Formula & Case & Theory & Remark & Log10 of the uptake rate on Ru(0001) over that on H-terminated cristobalite (150 °C) & Log10 of the uptake rate on Ru(0001) over that on H-terminated cristobalite (250 °C) & Log10 of the uptake rate on Ru(0001) over that on H-terminated cristobalite (350 °C) \\
\hline
bare Ru(0001) versus α-cristobalite SiO2(101) with 4.9 Si-H per nm² & initial uptake of bis(cyclopentadienyl)ruthenium with no inhibitor, precursor at 10 Pa & transition-state theory on rev-vdW-DF2//r2SCAN+rVV10 (no better than guessing on published processes) & this method missed its lab check on sticking probabilities; first steps on ideal surfaces, not a film's selectivity; this approach missed its lab check on selectivity; uptake on Ru(0001) may be too high & 27.7 & 22.3 & 18.9 \\